Calculated properties

formula; space group; method; formation energy [eV per atom]
orthorhombic Cs₃Sn₂Br₄Cl₃; Immm, orthorhombic; r2SCAN+rVV10; -1.61
rhombohedral Rb₃In₃RuO₈; R3̄m, rhombohedral; DFT-r2SCAN; -1.63
rhombohedral Na₃Li₃MnI₈; R3̄m, rhombohedral; r2SCAN+U+rVV10; -1.29
RbCaMnBr5; C2/c; r2SCAN+U+rVV10; -1.81